First-principles data

BaCaIrH₅ in P4mm, No. 99; DFT (r2SCAN); theoretical bandgap 0.50 eV
NaAuSe2 in P21/c; hybrid DFT (HSE06); theoretical bandgap 1.61 eV
Br₂·H₂O in Cmcm, No. 63; hybrid DFT (HSE06); theoretical bandgap 3.04 eV
Si₂O₃(OH)₂·2H₂O in Pna2₁, No. 33; DD-r2SCANH; theoretical bandgap 10.79 eV
Pb2Mg5Se7 in R-3m; hybrid DFT (HSE06); theoretical bandgap 0.99 eV
Mo₃Si₂N₆ in P-3m1, No. 164; DFT (r2SCAN); theoretical bandgap 0.00 eV
RbK₄IO₆ in Cm, No. 8; DFT (r2SCAN); theoretical bandgap 2.33 eV
NaSnN in P63mc; DFT (PBE); theoretical bandgap 0.84 eV
Mn₂BeAl in Fm-3m, No. 225; DFT (r2SCAN); theoretical bandgap 0.00 eV
InVMoO₇ in R3, No. 146; DFT (r2SCAN); theoretical bandgap 3.80 eV
Sr2MnRuGe2 in P4/nmm; DFT (r2SCAN); theoretical bandgap 0.00 eV
LuTaO4 in I41/a; GW (G₀W₀@r2SCAN); theoretical bandgap 6.65 eV